DFT results

With detailed balance with unit sticking on r2SCAN+rVV10//rev-vdW-DF2, we obtain for HI on the (111) surface of iridium (remark: the same calculation in rev-vdW-DF2 missed its lab check on binding energies; some starts fell apart, so it may be short-lived) a log10(kd/s⁻¹) for desorption at 200 °C of 5.9, a log10(kd/s⁻¹) for desorption at 300 °C of 7.3 and a log10(kd/s⁻¹) for desorption at 400 °C of 8.3.

With r2SCAN, we obtain for Ti_{i} migration in 3C-silicon carbide (path: the lowest for long-range travel, charge +4) (remark: not checked against measurements) a migration energy ΔEm of 3.48 eV, a ΔVm (> 0 if the migration barrier rises under compression) of 0.6 Å^3, a slope of migration energy vs. tensile biaxial strain in the (001) plane of -11 meV/%, a minimum strain derivative of the migration barrier over orientations, uniaxial stress along [110] (tensile strain positive) of -86 meV/% and a (∂Em/∂ε)_max over orientations, uniaxial stress along [110], tension positive of 75 meV/%.